We ran r2SCAN on Zn2HfO4 (C2/m) and found that its electronic part of the relative permittivity (εel) is 3.90, its ionic dielectric constant is 11.5, its optical refractive index is 1.97, its Δn is 0.085, its R (below Eg) is 0.107 and its electronic contribution to the polarizability is 10.4 Å³ per formula unit. We ran r2SCAN+U+rVV10 and HSE06 on orthorhombic C3H9F6N3O2V2 (P2221) (remark: has imaginary modes) and found that its electronic part of the relative permittivity (εel) is 2.36, its optical refractive index is 1.54, its Δn is 0.067, its R (below Eg) is 0.045, its electronic contribution to the polarizability is 18.3 Å³ per formula unit and its highest polar LO phonon frequency is 3393 cm^-1. We ran HSE06 on G-type cerium pyrosilicate and found that its electronic part of the relative permittivity (εel) is 3.13, its optical refractive index is 1.77, its Δn is 0.010, its R (below Eg) is 0.077 and its electronic contribution to the polarizability is 15.4 Å³ per formula unit. Experiment gives Ce2Si2O7 (phase not stated) a refractive index of 1.77 (at 589 nm). We ran r2SCAN and r2SCAN+rVV10 on CuSnSbSe3 (P21/m) (remark: has imaginary modes) and found that its electronic part of the relative permittivity (εel) is 23.4, its optical refractive index is 4.84, its Δn is 1.131, its R (below Eg) is 0.432, its electronic contribution to the polarizability is 30.9 Å³ per formula unit and its highest polar LO phonon frequency is 188 cm^-1. We ran HSE06 on Ca3SbBO3 (P63/mmc) and found that its electronic part of the relative permittivity (εel) is 4.86, its optical refractive index is 2.20, its Δn is 0.131, its R (below Eg) is 0.141 and its electronic contribution to the polarizability is 19.6 Å³ per formula unit. When rhombohedral Sr3Fe2(SeO3)6 (R-3c) is calculated with HSE06, the electronic part of the relative permittivity (εel) is 3.30, the optical refractive index is 1.82, the Δn is 0.099, the R (below Eg) is 0.084 and the electronic contribution to the polarizability is 45.9 Å³ per formula unit. We ran HSE06 on monoclinic La2O2(O2) (C2/m) and found that its electronic part of the relative permittivity (εel) is 3.81, its optical refractive index is 1.95, its Δn is 0.060, its R (below Eg) is 0.104 and its electronic contribution to the polarizability is 10.7 Å³ per formula unit. When triclinic Lu3CuO6 (P-1) is calculated with r2SCAN, the electronic part of the relative permittivity (εel) is 5.92, the ionic dielectric constant is 10.4, the optical refractive index is 2.43, the Δn is 0.582, the R (below Eg) is 0.174 and the electronic contribution to the polarizability is 18.1 Å³ per formula unit.